Cs2S2 in #71 was studied in DFT (r2SCAN), where its D_calc equals 3.18 g/cc, its ΔE vs. competing phases equals -53 meV atom⁻¹ and its atomization energy per atom equals 2.95 eV/atom. When it is measured, the density is 3.83 g/cm³.
AgAlGeTe4 in #82 was studied in HSEsol, where its V/N equals 30.3 A^3/atom.
Within hybrid DFT (HSE06), Sr3PBr3 in Pm-3m is found to have a computed minimum direct band gap of 2.28 eV.
Within DFT (r2SCAN), Mn4Co8InGe3 in #221 is found to have a largest local moment of 3.29 μB, a saturation magnetisation μ_0M_s of 1.19 T, a spin polarization ratio at the Fermi energy (absolute value) of 60 % and an energy of the lowest non-ferromagnetic order relative to the ferromagnetic state of 38 meV per magnetic atom.